DFT results

## amorphous In-Ga-Zn oxide (In:Ga:Zn = 10:1:1), Ga atom (bonded to 4 O; 3.41 Å from the defect) at an O vacancy (charge 0; the missing O was bonded to 4 In; nearest metals In at 1.7 Å, In at 2.3 Å, In at 2.6 Å, In at 2.7 Å and Ga at 3.4 Å)
DFT-r2SCAN results
remark: such values missed their lab check; a learned potential made the glass; it may ionize in a larger cell
⁷¹Ga quadrupole coupling C_Q (eQV_zz/h): 10.0 MHz
quadrupole asymmetry parameter η: 0.87

## monoclinic Ga2O3, Mo in an interstitial position (Mo_i)
DFT-HSE06 results
remark: a lower state may be missing; less sure for a partly filled d or f shell; an unsure finite-size correction; the host's gap may be too narrow; this method missed its lab check
charge-state transition level (+6/+5) referenced to the VBM: 0.80 eV
charge-state transition level (+6/+5) under the CBM: 3.42 eV